compound  system  functional  remark  C 1s core-level binding energy (CLBE, from the surface's pre-adsorption vacuum level, aligned to one measured peak) [eV]
pristine (0001) facet of β-phase Si₃N₄  C atom (bonded to 3 H and Si; one of 3 alike) of intact adsorbed SiMe4, coverage = 0.67/nm2  PBEsol ΔSCF on r2SCAN+rVV10 geometries  its lab check passed, but had no case like this; the surface is metastable, as it has a lower form; at best metastable, as a reacted form is lower  290.21